Calculated properties

- ordered Ta₀.₂Nb₀.₈N (space group P6̄m2): WC heat of formation -1.58 eV/atom
- Zr2NbNi2 (space group Immm): optPBE-vdW heat of formation -0.25 eV/atom
- GaAl₃As₂Sb₂ (space group P3m1): DFT-HSE06 heat of formation -0.37 eV/atom
- Pb₂BiNbO₆ (space group P4/mmm): DFT-HSE06 (remark: doubtful: it includes the strain energy of another functional's geometry) heat of formation -1.42 eV/atom
- Ti₄Fe (space group I4/m): vdW-DF-cx heat of formation -0.17 eV/atom
- BaPdP₂ (space group Cmcm): optPBE-vdW heat of formation -0.81 eV/atom
- LiBaBi (space group P4/nmm): SevenNet-l3i5 (machine-learned potential) heat of formation -0.86 eV/atom
- Sc₂MgS₄ (space group R3m): DFT-r2SCAN heat of formation -1.92 eV/atom